Simulation summary

| compound | system | functional | remark | result |
|---|---|---|---|---|
| methyl-terminated amorphous SiO2 with residual OH (2.8 Si-CH3 and 1.4 OH per nm²), a model of SiOCH | reaction C4H7O2* + H* → nPrCOOH at a full inhibitor layer of butanoic acid (bound by nPrCOOH + OH* → C4H7O2* + H2O; 0.7 per nm²), 1.45 nm² supercell | rev-vdW-DF2//r2SCAN+rVV10 | r2SCAN+rVV10 missed its lab check on layers' densities and losses; one patch of a glass that a learned potential made; the products lie above the transition state; the saddle may be that of another motion; the slab may have a lower form | activation energy 0.56 eV |
| Si(111):H with one H per top Si | etch step (*Si)3SiH + HBr(g) → (*Si)3SiBr + H2(g) (HBr replacing H), 1.15 nm² surface cell | r2SCAN+rVV10 | this method missed its lab check on barriers | activation energy from the adsorbed state 1.19 eV; E_TS − E_separated reactants 1.06 eV; barrier for the reverse step, starting from the adsorbed products 2.05 eV; E_a,overall (largest rise from any state to a later one, incl. desorption) 1.19 eV |